Calculated properties

gaseous NbF4, name: niobium tetrafluoride by binary-encounter-Bethe (BEB) theory on Hartree-Fock orbitals with an ωB97M-V threshold (remark: not checked against measurements; Hartree-Fock's electronic state may differ from DFT's) => electron-impact ionization rate coefficient (Maxwellian electrons, kT = 2 eV) 7e-17 m³/s, electron-impact ionization rate coefficient (Maxwellian electrons, kT = 3 eV) 5.3e-16 m³/s, electron-impact ionization rate coefficient (Maxwellian electrons, kT = 5 eV) 4e-15 m³/s, electron-impact ionization rate coefficient (Maxwellian electrons, kT = 10 eV) 2.9e-14 m³/s
gaseous Si(NH2)(OMe)2, name: amidodimethoxosilicon by binary-encounter-Bethe (BEB) theory on Hartree-Fock orbitals with an ωB97M-V threshold (remark: not checked against measurements) => electron-impact ionization rate coefficient (Maxwellian electrons, kT = 2 eV) 4.5e-16 m³/s, electron-impact ionization rate coefficient (Maxwellian electrons, kT = 3 eV) 2.8e-15 m³/s, electron-impact ionization rate coefficient (Maxwellian electrons, kT = 5 eV) 1.6e-14 m³/s, electron-impact ionization rate coefficient (Maxwellian electrons, kT = 10 eV) 8.6e-14 m³/s
gaseous Ru(PhEt)(chd), name: (1,3-cyclohexadiene)(ethylbenzene)ruthenium by binary-encounter-Bethe (BEB) theory on Hartree-Fock orbitals with an ωB97M-V threshold (remark: not checked against measurements; Hartree-Fock's electronic state may differ from DFT's) => electron-impact ionization rate coefficient (Maxwellian electrons, kT = 2 eV) 2e-15 m³/s, electron-impact ionization rate coefficient (Maxwellian electrons, kT = 3 eV) 1.1e-14 m³/s, electron-impact ionization rate coefficient (Maxwellian electrons, kT = 5 eV) 6e-14 m³/s, electron-impact ionization rate coefficient (Maxwellian electrons, kT = 10 eV) 2.8e-13 m³/s
gaseous BHBr2, name: dibromoborane by binary-encounter-Bethe (BEB) theory on Hartree-Fock orbitals with an ωB97M-V threshold (remark: not checked against measurements) => electron-impact ionization rate coefficient (Maxwellian electrons, kT = 2 eV) 2.3e-16 m³/s, electron-impact ionization rate coefficient (Maxwellian electrons, kT = 3 eV) 2.1e-15 m³/s, electron-impact ionization rate coefficient (Maxwellian electrons, kT = 5 eV) 1.4e-14 m³/s, electron-impact ionization rate coefficient (Maxwellian electrons, kT = 10 eV) 7.4e-14 m³/s
gaseous LaOF, name: fluorooxolanthanum by binary-encounter-Bethe (BEB) theory on Hartree-Fock orbitals with an ωB97M-V threshold (remark: not checked against measurements; Hartree-Fock's electronic state may differ from DFT's) => electron-impact ionization rate coefficient (Maxwellian electrons, kT = 2 eV) 3.2e-16 m³/s, electron-impact ionization rate coefficient (Maxwellian electrons, kT = 3 eV) 2.2e-15 m³/s, electron-impact ionization rate coefficient (Maxwellian electrons, kT = 5 eV) 1.2e-14 m³/s, electron-impact ionization rate coefficient (Maxwellian electrons, kT = 10 eV) 5.7e-14 m³/s
gaseous WH2F3, name: trifluorodihydridotungsten by binary-encounter-Bethe (BEB) theory on Hartree-Fock orbitals with an ωB97M-V threshold (remark: not checked against measurements; Hartree-Fock's electronic state may differ from DFT's) => electron-impact ionization rate coefficient (Maxwellian electrons, kT = 2 eV) 8.8e-17 m³/s, electron-impact ionization rate coefficient (Maxwellian electrons, kT = 3 eV) 7.4e-16 m³/s, electron-impact ionization rate coefficient (Maxwellian electrons, kT = 5 eV) 5.6e-15 m³/s, electron-impact ionization rate coefficient (Maxwellian electrons, kT = 10 eV) 3.7e-14 m³/s
gaseous CdI, name: cadmium monoiodide by binary-encounter-Bethe (BEB) theory on Hartree-Fock orbitals with an ωB97M-V threshold (remark: not checked against measurements) => electron-impact ionization rate coefficient (Maxwellian electrons, kT = 2 eV) 8.5e-16 m³/s, electron-impact ionization rate coefficient (Maxwellian electrons, kT = 3 eV) 5.1e-15 m³/s, electron-impact ionization rate coefficient (Maxwellian electrons, kT = 5 eV) 2.5e-14 m³/s, electron-impact ionization rate coefficient (Maxwellian electrons, kT = 10 eV) 9.6e-14 m³/s
gaseous Ru(CO)(PMe3), name: carbonyl(trimethylphosphine)ruthenium by binary-encounter-Bethe (BEB) theory on Hartree-Fock orbitals with an ωB97M-V threshold (remark: not checked against measurements; Hartree-Fock's electronic state may differ from DFT's; a ground state's spin is unsure) => electron-impact ionization rate coefficient (Maxwellian electrons, kT = 2 eV) 2.1e-15 m³/s, electron-impact ionization rate coefficient (Maxwellian electrons, kT = 3 eV) 9.9e-15 m³/s, electron-impact ionization rate coefficient (Maxwellian electrons, kT = 5 eV) 4.3e-14 m³/s, electron-impact ionization rate coefficient (Maxwellian electrons, kT = 10 eV) 1.8e-13 m³/s
gaseous MoF5(NCO), name: pentafluoro(isocyanato)molybdenum by binary-encounter-Bethe (BEB) theory on Hartree-Fock orbitals with an ωB97M-V threshold (remark: not checked against measurements; Hartree-Fock's electronic state may differ from DFT's) => electron-impact ionization rate coefficient (Maxwellian electrons, kT = 2 eV) 4.2e-17 m³/s, electron-impact ionization rate coefficient (Maxwellian electrons, kT = 3 eV) 5.3e-16 m³/s, electron-impact ionization rate coefficient (Maxwellian electrons, kT = 5 eV) 5.4e-15 m³/s, electron-impact ionization rate coefficient (Maxwellian electrons, kT = 10 eV) 4.3e-14 m³/s
gaseous GaF(NH2), name: amidofluorogallium by binary-encounter-Bethe (BEB) theory on Hartree-Fock orbitals with an ωB97M-V threshold (remark: not checked against measurements) => electron-impact ionization rate coefficient (Maxwellian electrons, kT = 2 eV) 1.5e-16 m³/s, electron-impact ionization rate coefficient (Maxwellian electrons, kT = 3 eV) 1.2e-15 m³/s, electron-impact ionization rate coefficient (Maxwellian electrons, kT = 5 eV) 7.2e-15 m³/s, electron-impact ionization rate coefficient (Maxwellian electrons, kT = 10 eV) 3.8e-14 m³/s
gaseous Au(PF3), name: (trifluorophosphine)gold by binary-encounter-Bethe (BEB) theory on Hartree-Fock orbitals with an ωB97M-V threshold (remark: not checked against measurements; Hartree-Fock's electronic state may differ from DFT's) => electron-impact ionization rate coefficient (Maxwellian electrons, kT = 2 eV) 5.7e-16 m³/s, electron-impact ionization rate coefficient (Maxwellian electrons, kT = 3 eV) 3e-15 m³/s, electron-impact ionization rate coefficient (Maxwellian electrons, kT = 5 eV) 1.5e-14 m³/s, electron-impact ionization rate coefficient (Maxwellian electrons, kT = 10 eV) 6.7e-14 m³/s
gaseous BH2(NMe3), name: dihydrido(trimethylamine)boron by binary-encounter-Bethe (BEB) theory on Hartree-Fock orbitals with an ωB97M-V threshold (remark: not checked against measurements) => electron-impact ionization rate coefficient (Maxwellian electrons, kT = 2 eV) 1.8e-15 m³/s, electron-impact ionization rate coefficient (Maxwellian electrons, kT = 3 eV) 6.8e-15 m³/s, electron-impact ionization rate coefficient (Maxwellian electrons, kT = 5 eV) 2.6e-14 m³/s, electron-impact ionization rate coefficient (Maxwellian electrons, kT = 10 eV) 1.1e-13 m³/s